First-principles data

Crystal & System & Theory & Remark & Result \\
\hline
α-cristobalite SiO$_2$(101) surface with 4.9 single silanols/nm² & etch step (*O)3Si(SH) + HF(g) + H2O(g) → (*O)3SiF + H2O(g) + H2S(g) (HF replacing SH, with H2O as the proton's relay), simulation cell of 1.63 nm² & RPBE//r²SCAN+rVV10 & not checked against measurements & co-adsorption energy of the two reactant molecules (negative if bound) -0.81 eV; reaction energy ΔE$_r$ (free reactants → free products) -0.94 eV; reaction energy from separated reactants to separated products at the most favorable site found -0.95 eV; E(adsorbed products) − E(separated reactants) -1.28 eV; total desorption energy of the two gaseous products 0.34 eV \\
(2×1)-reconstructed Si(100) with OH/H-capped dimers (one of each per dimer), every OH on the same side of the row & etch step (*Si)2(*SiH)Si(OH) + H2O(g) + H2O(g) → (*Si)(*SiH)Si(OH)2 + *SiH + H2O(g) (H2O breaking the Si-Si back bond, with a second H2O as the proton's relay), surface area of 1.18 nm² per cell & RPBE//r²SCAN+rVV10 & not checked against measurements & co-adsorption energy of both molecules before reaction (negative if bound) -0.54 eV; reaction energy ΔE = E(separated products) − E(separated reactants) 0.19 eV; reaction energy from the separated reactants to the separated products, at the best site found 0.08 eV; reaction energy to the adsorbed products, referenced to the separated reactants, excluding desorption 0.18 eV \\
(10$\bar{1}$0)-oriented β-Si$_3$N$_4$ covered by NH$_2$ and NH species at respective areal densities of 4.5 and 4.5 per nm² & etch step (*N)3Si(NH2) + HF(g) + NH3(g) → (*N)3SiF + NH3(g) + NH3(g) (HF replacing NH2, with NH3 as the proton's relay), simulation cell of 1.32 nm² & HSE06-D3(BJ)//r²SCAN+rVV10 with a CCSD(T) cluster correction & not checked against measurements & co-adsorption energy of the two reactant molecules (negative if bound) -1.18 eV; reaction energy ΔE$_r$ (free reactants → free products) -0.92 eV; E(adsorbed products) − E(separated reactants) -1.65 eV; total desorption energy of the two gaseous products 0.73 eV \\